{"compound": "Ir(111), with a quarter layer of O in fcc hollows (2×2)", "system": "surface Ir atom (bonded to 9 Ir, and to Cl of the adsorbate; 1.2 Å below the adsorbate-free surface's top heavy atom; one of 2 alike) beside reacted SiH2Cl2 (split into ClHSi (on Ir and O), OH (with O from the slab, with no bond to the surface) and Cl (on Ir)), coverage 0.98 per nm²", "method": "PBEsol ΔSCF on r2SCAN+rVV10 geometries", "remark": "its lab check passed, but had no case like this; other products may be lower", "EB(Ir 4f7/2) (EF = 0, calibrated to one experimental line) [eV]": 60.50, "Ir 4f7/2 chemical shift referenced to the substrate's own Ir 4f7/2 line [eV]": -0.31}